Q: What does transition-state theory on optB88-vdW//r²SCAN+rVV10 give for the reaction Ru(C6H6)(chd·H)* + H2 → RuH(C6H6)(chd·H)* + H* (with that H on an atom that held the fragment) on amorphous Si3N4 with 4.3 NH2 and 4.3 NH per nm², carrying the product of N-H* + Ru(C6H6)(chd) → N-Ru(C6H6)(chd·H)* (surface cell area 1.16 nm², p = 10 Pa) (remark: not checked against measurements; a lower path may exist; its edge-sharing tetrahedra may be unusually reactive; one patch of a glass that a learned potential made; the precursor's own reaction is doubtful; the product can fall back, so it assumes a further step that takes 1 s; the slab has a lower form; with estimated vibrations)?
A: The log₁₀ of the net reaction rate per surface site (s⁻¹) at 150 °C, side reactions ignored is -6.6, the log₁₀ of the net reaction rate per surface site (s⁻¹) at 250 °C, side reactions ignored is -7.4, the log₁₀ of the net reaction rate per surface site (s⁻¹) at 350 °C, side reactions ignored is -8.0 and the log₁₀ of the net reaction rate per surface site (s⁻¹) at 450 °C, side reactions ignored is -8.4.

Q: What does transition-state theory on optB88-vdW//r²SCAN+rVV10 give for the reaction [CH3O3S]* + HfCl4 → Cl* + [CH3O3S]HfCl3* at a full inhibitor layer of methanesulfonic acid (bound by MeSO3H → CH3SO3* + ½ H2; 5.7 per nm²) on clean ruthenium (0001) surface (surface cell area 1.57 nm², p = 10 Pa) (remark: not checked against measurements; from a constrained structure, not a true saddle; the product can fall back, so it assumes a further step that takes 1 s; the top may be a constrained point on the way into the layer; with estimated vibrations)?
A: The log₁₀ of the net reaction rate per surface site (s⁻¹) at 150 °C, side reactions ignored is -5.8, the log₁₀ of the net reaction rate per surface site (s⁻¹) at 250 °C, side reactions ignored is -4.6 and the log₁₀ of the net reaction rate per surface site (s⁻¹) at 350 °C, side reactions ignored is -4.6.

Task: estimate the transition-state theory on r²SCAN+rVV10 result for the reaction O-[C4H12NSi]* + Ru(EtCp)(NC4H4) → O-Ru(NC4H4)* + [C4H12NSi]EtCp (Ru(EtCp)(NC4H4) = (ethylcyclopentadienyl)(pyrrolyl)ruthenium) at a full inhibitor layer of bis(dimethylamino)dimethylsilane (bound by SiMe2(NMe2)2 + H* → SiC4H12N* + C2H7N; 0.7 per nm²) on methylated amorphous SiO2 with 2.8 × 10¹⁴ Si-CH3/cm² and 1.4 × 10¹⁴ OH/cm² (SiOCH model) (surface cell area 1.45 nm², p = 10 Pa) (remark: not checked against measurements; a higher saddle may lie on the way; no saddle was found; one patch of a glass that a learned potential made; the products lie above the transition state; the slab may have a lower form; with estimated vibrations).
Answer: log₁₀ of the net reaction rate per surface site (s⁻¹) at 150 °C, side reactions ignored -40.4, log₁₀ of the net reaction rate per surface site (s⁻¹) at 250 °C, side reactions ignored -31.8 and log₁₀ of the net reaction rate per surface site (s⁻¹) at 350 °C, side reactions ignored -25.9

Task: estimate the transition-state theory on HSE06-D3(BJ)//r²SCAN+rVV10 result for the reaction MeSH → SMe* + H* (by S-H scission; MeSH = methanethiol) on a-HfO2 with a surface OH coverage of 6.7 per nm² (surface cell area 1.19 nm², p = 10 Pa) (remark: r2SCAN+rVV10 missed its lab check on sticking probabilities; one patch of a glass that a learned potential made; other bonds change too; the product can fall back, so it assumes a further step that takes 1 s; with estimated vibrations).
Answer: log₁₀ of the net reaction rate per surface site (s⁻¹) at 150 °C, side reactions ignored -2.7, log₁₀ of the net reaction rate per surface site (s⁻¹) at 250 °C, side reactions ignored -4.5, log₁₀ of the net reaction rate per surface site (s⁻¹) at 350 °C, side reactions ignored -5.8 and log₁₀ of the net reaction rate per surface site (s⁻¹) at 450 °C, side reactions ignored -6.6

Q: What does transition-state theory on rev-vdW-DF2//r²SCAN+rVV10 give for the reaction O-H* + WF6 → O-WF5* + HF at a full inhibitor layer of acetic acid (bound by AcOH + OH* → C2H3O2* + H2O; 5.4 per nm²), less one molecule per cell, on a-Al2O3 with a surface OH coverage of 7.2 per nm² (surface cell area 1.11 nm², p = 10 Pa) (remark: not checked against measurements; one patch of a glass that a learned potential made; the reference layer relaxed to a lower form; the slab has a lower form; with estimated vibrations)?
A: The log₁₀ of the net reaction rate per surface site (s⁻¹) at 250 °C, side reactions ignored is -14.2, the log₁₀ of the net reaction rate per surface site (s⁻¹) at 400 °C, side reactions ignored is -11.2 and the log₁₀ of the net reaction rate per surface site (s⁻¹) at 550 °C, side reactions ignored is -9.2.

Task: estimate the transition-state theory on rev-vdW-DF2//r²SCAN+rVV10 result for the reaction Hf(NMe2)4 → C8H23HfN4* + H* (by C-H scission; Hf(NMe2)4 = tetrakis(dimethylamido)hafnium) at a full inhibitor layer of CF3COOH (bound by CF3COOH → C2OF3* + O* + ½ H2; 3.4 per nm²) on clean tungsten (110) surface (surface cell area 1.48 nm², p = 10 Pa) (remark: not checked against measurements; a product has no bond to the surface, and might desorb; assumes that the H is carried off; from a constrained structure, not a true saddle; the adsorbed precursor is ionized, so this holds only at about one per cell; with estimated vibrations).
Answer: log₁₀ of the net reaction rate per surface site (s⁻¹) at 150 °C, side reactions ignored 4.1, log₁₀ of the net reaction rate per surface site (s⁻¹) at 250 °C, side reactions ignored 4.1 and log₁₀ of the net reaction rate per surface site (s⁻¹) at 350 °C, side reactions ignored 4.0

Task: estimate the transition-state theory on r²SCAN+rVV10 result for the reaction C3H9OSi* + H2 → C3H10OSi + H* at a full inhibitor layer of (dimethylamino)trimethylsilane (bound by SiMe3(NMe2) + H* → SiC3H9* + C2H7N; 3.0 per nm²) on hydroxylated monoclinic ZrO2(-111), with 4.5 bridging OH per nm² (1.33 nm² cell, gas at 10 Pa) (remark: this method missed its lab check on layers' densities and losses; a higher saddle may lie on the way; a lower path may exist).
Answer: log₁₀ of the net reaction rate per surface site (s⁻¹) at 150 °C, side reactions ignored -16.6, log₁₀ of the net reaction rate per surface site (s⁻¹) at 250 °C, side reactions ignored -11.8, log₁₀ of the net reaction rate per surface site (s⁻¹) at 350 °C, side reactions ignored -8.6 and log₁₀ of the net reaction rate per surface site (s⁻¹) at 450 °C, side reactions ignored -6.3

Q: What does transition-state theory on rev-vdW-DF2//r²SCAN+rVV10 give for the reaction [C2H5O]* + MoOCl4 → Cl* + [C2H5O]MoOCl3 at a full inhibitor layer of ethanol (bound by EtOH → C2H5O* + ½ H2; 6.7 per nm²) on clean TiN(100) surface (surface cell area 1.78 nm², p = 10 Pa) (remark: not checked against measurements; each molecule is taken to wait as the bound ion; from a constrained structure, not a true saddle; the adsorbed precursor is ionized, so this holds only at about one per cell; with estimated vibrations)?
A: The log₁₀ of the net reaction rate per surface site (s⁻¹) at 250 °C, side reactions ignored is -11.4, the log₁₀ of the net reaction rate per surface site (s⁻¹) at 400 °C, side reactions ignored is -9.1 and the log₁₀ of the net reaction rate per surface site (s⁻¹) at 550 °C, side reactions ignored is -7.8.